α-ThSi2-type LaSi2 (No. 141) was studied in PBEsol, where its mean atomic volume equals 21.0 Å³/atom.

CoGaLa2 (No. 160) was studied in LDA, where its mean atomic volume equals 23.4 Å³/atom.

Within r2SCAN+D3(BJ)-ATM, CaYCuS3 (C2/m) is found to have a mean atomic volume of 20.6 Å³/atom.

Within HSE06, GaGe2Y (No. 123) is found to have a DOS near E_F (about ±0.2 eV) of 0.384 states/eV per atom, an arithmetic mean of the Voigt and Reuss shear moduli of 35.60 GPa, a Hill-averaged Young's modulus of 92.42 GPa, a C11 of 113.5 GPa, a C12 of 50.89 GPa and a C13 of 59.56 GPa.